## the aqueous cleavage of the Si-N bond of Si(CH2SiH3)(OH)2-NHSiH3 (a cluster model of SiCN) by HO2⁻ (keeping its O-O bond), 3 further explicit waters, etchant at 1 mol/L, associative path
r²SCAN-D4/SMD//B3LYP-D4 results
remark: this method missed its lab check; ωB97M-V's Si-N barriers are far below those from measured etch rates
ΔG‡ at 25 °C (maximum rise in G from the reactants or any prior minimum): 52.6 kJ mol⁻¹
log10 of the Eyring rate constant per bond (s⁻¹) at 25 °C and 1 M etchant: 3.6